Simulation summary

Task: estimate the DFT-LDA result for Mg1 O2 Pd1 (R-3m).
Answer: D(E) averaged from about 0.2 eV below to about 0.2 eV above E_F 1.287 states/eV per atom and Fermi velocity averaged over the Fermi surface 1.601 10⁵ m/s